{"compound": "Pt2CuIn", "space_group": "P4/mmm", "method": "r2SCAN", "Eliashberg coupling constant λ": 0.16, "Σλ_ν/λ for the three lowest phonon branches (ν = 1–3) [%]": 48, "superconducting T_c [K]": 0.00, "anisotropic T_c [K]": 0.00, "renormalized Sommerfeld coefficient γ_0(1 + λ_ep) [mJ/(K² mol of formula units)]": 2.8, "D(E_F) including both spins [per eV per atom]": 0.25}
{"compound": "ZrAs₂", "space_group": "Pnma", "method": "r2SCAN", "Eliashberg coupling constant λ": 0.15, "Σλ_ν/λ for the three lowest phonon branches (ν = 1–3) [%]": 10, "superconducting T_c [K]": 0.00, "anisotropic T_c [K]": 0.00, "renormalized Sommerfeld coefficient γ_0(1 + λ_ep) [mJ/(K² mol of formula units)]": 0.94, "D(E_F) including both spins [per eV per atom]": 0.12}
{"compound": "Ni₂SbTe₂", "space_group": "P6₃/mmc", "method": "PBEsol + spin-orbit coupling", "Eliashberg coupling constant λ": 0.27, "Σλ_ν/λ for the three lowest phonon branches (ν = 1–3) [%]": 21, "superconducting T_c [K]": 0.00, "anisotropic T_c [K]": 0.00, "renormalized Sommerfeld coefficient γ_0(1 + λ_ep) [mJ/(K² mol of formula units)]": 6.6, "D(E_F) including both spins [per eV per atom]": 0.44}
{"compound": "Pd₃Ti₂", "space_group": "Cmcm", "method": "r2SCAN", "Eliashberg coupling constant λ": 0.40, "Σλ_ν/λ for the three lowest phonon branches (ν = 1–3) [%]": 34, "superconducting T_c [K]": 0.22, "anisotropic T_c [K]": 0.29, "superconducting transition temperature from the McMillan formula [K]": 0.27, "Tc (Allen-Dynes) [K]": 0.28}
{"compound": "CoRh3", "space_group": "Pm-3m", "method": "PBEsol", "λ_ep (minority spin)": 0.45, "spin-resolved λ_tr for the minority channel": 0.49}
{"compound": "Cd₂Ba", "space_group": "Imma", "method": "r2SCAN", "Eliashberg coupling constant λ": 0.51, "Σλ_ν/λ for the three lowest phonon branches (ν = 1–3) [%]": 48, "superconducting T_c [K]": 0.39, "anisotropic T_c [K]": 0.43, "superconducting transition temperature from the McMillan formula [K]": 0.48, "Tc (Allen-Dynes) [K]": 0.49}
{"compound": "CuNdSi", "space_group": "P6₃/mmc", "method": "r2SCAN", "Eliashberg coupling constant λ": 0.31, "Σλ_ν/λ for the three lowest phonon branches (ν = 1–3) [%]": 25, "T_c (superconducting, no 4f moments) [K]": 0.00, "anisotropic superconducting T_c neglecting 4f magnetic moments [K]": 0.00, "renormalized Sommerfeld coefficient γ_0(1 + λ_ep) [mJ/(K² mol of formula units)]": 4.1, "D(E_F) including both spins [per eV per atom]": 0.44}
{"compound": "Zn₂Rh₄ZrMg", "space_group": "P4/mmm", "method": "r2SCAN", "Eliashberg coupling constant λ": 0.18, "Σλ_ν/λ for the three lowest phonon branches (ν = 1–3) [%]": 29, "superconducting T_c [K]": 0.00, "anisotropic T_c [K]": 0.00, "renormalized Sommerfeld coefficient γ_0(1 + λ_ep) [mJ/(K² mol of formula units)]": 7.8, "D(E_F) including both spins [per eV per atom]": 0.35}
{"compound": "Al₂Zn₂Ca", "space_group": "I4/mmm", "method": "r2SCAN", "Eliashberg coupling constant λ": 0.32, "Σλ_ν/λ for the three lowest phonon branches (ν = 1–3) [%]": 28, "superconducting T_c [K]": 0.00, "anisotropic T_c [K]": 0.00, "renormalized Sommerfeld coefficient γ_0(1 + λ_ep) [mJ/(K² mol of formula units)]": 5.2, "D(E_F) including both spins [per eV per atom]": 0.33}
{"compound": "LaOsGe3", "space_group": "I4mm", "method": "PBEsol + spin-orbit coupling", "Eliashberg coupling constant λ": 0.37, "Σλ_ν/λ for the three lowest phonon branches (ν = 1–3) [%]": 25, "superconducting T_c [K]": 0.13, "anisotropic T_c [K]": 0.15, "superconducting transition temperature from the McMillan formula [K]": 0.15, "Tc (Allen-Dynes) [K]": 0.15}
{"compound": "GaMgCa", "space_group": "P-62m", "method": "r2SCAN", "Eliashberg coupling constant λ": 0.36, "Σλ_ν/λ for the three lowest phonon branches (ν = 1–3) [%]": 27, "superconducting T_c [K]": 0.11, "anisotropic T_c [K]": 0.12, "superconducting transition temperature from the McMillan formula [K]": 0.13, "Tc (Allen-Dynes) [K]": 0.13}
{"compound": "AlZn", "space_group": "R-3m", "method": "r2SCAN", "Eliashberg coupling constant λ": 0.43, "Σλ_ν/λ for the three lowest phonon branches (ν = 1–3) [%]": 30, "superconducting T_c [K]": 0.49, "anisotropic T_c [K]": 0.51, "superconducting transition temperature from the McMillan formula [K]": 0.61, "Tc (Allen-Dynes) [K]": 0.62}
{"compound": "GaPt₂Ca₂", "space_group": "C2/c", "method": "r2SCAN", "Eliashberg coupling constant λ": 0.31, "Σλ_ν/λ for the three lowest phonon branches (ν = 1–3) [%]": 14, "superconducting T_c [K]": 0.00, "anisotropic T_c [K]": 0.00, "renormalized Sommerfeld coefficient γ_0(1 + λ_ep) [mJ/(K² mol of formula units)]": 5.3, "D(E_F) including both spins [per eV per atom]": 0.35}
{"compound": "RhYB₄", "space_group": "Pbam", "method": "PBEsol", "Eliashberg coupling constant λ": 0.41, "Σλ_ν/λ for the three lowest phonon branches (ν = 1–3) [%]": 4, "superconducting T_c [K]": 0.86, "anisotropic T_c [K]": 1.0, "superconducting transition temperature from the McMillan formula [K]": 1.0, "Tc (Allen-Dynes) [K]": 1.0}
{"compound": "Sc4HfN4", "space_group": "R-3m", "method": "PBEsol + spin-orbit coupling", "Eliashberg coupling constant λ": 0.34, "Σλ_ν/λ for the three lowest phonon branches (ν = 1–3) [%]": 9, "superconducting T_c [K]": 0.16, "anisotropic T_c [K]": 0.18, "superconducting transition temperature from the McMillan formula [K]": 0.18, "Tc (Allen-Dynes) [K]": 0.18}
{"compound": "LaIrAs", "space_group": "I41md", "method": "r2SCAN", "Eliashberg coupling constant λ": 0.79, "Σλ_ν/λ for the three lowest phonon branches (ν = 1–3) [%]": 33, "superconducting T_c [K]": 3.9, "anisotropic T_c [K]": 3.9, "superconducting transition temperature from the McMillan formula [K]": 4.1, "Tc (Allen-Dynes) [K]": 4.3, "lab value": "electron–phonon coupling constant 0.58, superconducting temperature 3.1 K"}